Simulation summary

| formula | symmetry | system | theory | result |
|---|---|---|---|---|
| Mo4S3Se3Te2 | P3m1 | - | r2SCANh | computed bandgap energy 0.79 eV |
| monoclinic ZrTaW2N4 | P2/m, No. 10 | under 2.5 GPa | LAK | DOS near EF (about ±0.2 eV) 0.472 states/eV per atom |